{"compound": "gas-phase dissociative ionization e⁻ + MoCpH2 → MoH2⁺ (rearranged) + Cp + 2 e⁻", "method": "PBE0-D3(BJ)//ωB97X-D3(BJ)", "remark": "not checked against measurements", "thermochemical threshold energy at 0 K [eV]": 10.47}
{"compound": "substrate-free alpha-Al₂O₃ film (R3̄c corundum) with (011̄2) orientation and 8 layers of cations", "system": "orientation given in the axes of a 4.8 × 4.8 × 13.0 Å cell, both faces clean", "method": "r2SCAN+rVV10", "remark": "not checked against measurements; the k-mesh can miss a band edge", "ionisation energy (mean of both faces) [eV]": 6.59, "electron affinity (mean of both faces) [eV]": 1.75, "computed band gap (counting any surface states) [eV]": 4.84}
{"compound": "HfO₂:La (18.8 cat%) in the monoclinic P21/c phase with compensating V_O on 4.69% of sites", "system": "zero stress, one Hf₂₆La₆O₆₁ special quasirandom structure (SQS)", "method": "r2SCAN+rVV10", "density [g/cm³]": 9.227, "effective polar phonon frequency [cm-1]": 305}
{"compound": "amorphous SiO2 with 1.4 free OH per nm²", "system": "one impact of a neutral 25 eV Ar atom, incident along the normal, aimed at a point 0.1 Å from the highest Si atom, on a line that passes 1.28 Å from O at the top and 1.96 Å from H 0.1 Å above the top, slab at 0 K, depths below the host's highest atom, negative above it", "method": "r2SCAN molecular dynamics", "remark": "one trajectory, not a mean; a learned potential made the glass", "gain in potential energy (at 1.2 fs) [eV]": -0.02, "gain in potential energy (at 7.1 fs) [eV]": 0.13, "gain in potential energy (at 13.1 fs) [eV]": 1.38, "gain in potential energy (at 19.4 fs) [eV]": 5.61, "gain in potential energy (at 28.3 fs) [eV]": 11.99, "gain in potential energy (at 49.3 fs) [eV]": 11.33}
{"compound": "fluorine transfer from adsorbed Al(N(CH₃)₂)F to the Al/Ni-terminated NiAl(110) surface leaving adsorbed Al(N(CH₃)₂)", "method": "RPBE//rev-vdW-DF2", "remark": "the top lies below the separated reactants or products", "activation barrier from the adsorbed reactant [eV]": 0.77}
{"compound": "a-InGaZnO (In:Ga:Zn = 1:4:1)", "system": "O atom (neighbours Ga at 1.81 Å (which has 3 O), Zn at 2.00 Å (5 O), Ga at 2.06 Å (5 O); 3.2 Å from the defect) at an O vacancy holding one H (charge 0; as H on metal; the missing O was bonded to 3 Ga; nearest metals Ga at 1.8 Å, Ga at 2.0 Å, Ga at 2.3 Å, In at 2.9 Å and Zn at 3.1 Å)", "method": "LAK on r2SCAN geometries", "remark": "a learned potential made the glass; the structure isn't a minimum in HSE06; this form is never the stable one in HSE06", "net s spin on the atom (in its PAW sphere) [electrons]": 0.007, "net p spin on the atom (in its PAW sphere) [electrons]": 0.097}
{"compound": "clean (100) surface of silicon with p(2×2) ordering of buckled dimers", "system": "F atom (bonded to C; one of 2 alike) of intact adsorbed CF2, adsorbed at an areal density of 0.85/nm²", "method": "HSE06 ΔSCF on r2SCAN+rVV10 geometries", "core-level F 1s binding energy (from the vacuum level of the adsorbate-free surface, calibrated to one measured line) [eV]": 691.07}
{"compound": "amorphous Na₂Si₂O₅ with one added Li atom", "system": "charge state +1, averaged over cells", "method": "DFT (r2SCAN)", "remark": "a learned potential made the glass", "Bader charge of Li (at the transition state of migration) [e]": 0.92, "net spin moment (at the transition state of migration) [μB]": 0, "distance from Li to its nearest atom (at the transition state of migration) [Å]": 1.87, "strain energy of the glass (at the transition state of migration) [eV]": 1.57}